Computed values

Compound; System; Theory; Remark; Result
MoI₄* → MoI₃* + I* on Mo(110) precovered with 14.3 Al/nm²; lateral cell area: 1.12 nm²; r2SCAN+rVV10//rev-vdW-DF2; the same calculation in rev-vdW-DF2 missed its lab check on clean surfaces' barriers; "activation barrier relative to the adsorbed reactant 0.18 eV; saddle-point energy with respect to the gaseous reactant -4.39 eV"
reaction Rh(hfac)(CO)2* → Rh(CO)2* + hfac* on Rh(111) precovered with 4.5 C2H5 per nm²; 1.57 nm² cell, hfac: hexafluoroacetylacetonate; RPBE//rev-vdW-DF2; the reactant is unbound in this method, so this means little; activation barrier relative to the adsorbed reactant 3.19 eV